Compound, Space group, System, Theory, Result
BaZnTe2O7, Ama2, pressurized to 7.5 GPa, DFT (r2SCAN), longest distance from Ba to its first shell of neighbours 2.928 Å; change in volume -7.745 %
KAlSbH, R3m, (0001) in-plane biaxial strain of -2%, DFT (r2SCAN), lowest optical phonon at the zone centre (negative if imaginary) 89.70 cm⁻¹; mean electronic relative permittivity 6.021; long-wavelength refractive index (mean over directions) 2.454; birefringence (extraordinary less ordinary index) -0.589
zinc-blende GaN, F-43m, (110) in-plane biaxial strain of +2.4%, DFT (PBEsol), "energy relative to the unstrained cell 15.90 meV/atom; mean in-plane stress, positive in tension 9.199 GPa"
ZnGa2SeSTe2, P1, -3% biaxial strain in the (100) plane, v2-sregTM, computed smallest direct gap 1.628 eV
BiInSe3, P21/m, -, DFT (r2SCAN), formation energy -0.54 eV per atom
InB3As4, P-4m2, -, DFT (PBEsol), density of states within about 0.2 eV of the Fermi level 0.071 states/eV per atom
ordered Sc0.6Al0.4N, R-3m, +3% biaxial (0001) strain at constant perpendicular cell length, GW (G0W0@r2SCAN), computed band gap 1.71 eV
VMoSe3Te, P3m1, -, vdW-DF2, net magnetic moment 0.17 μB per atom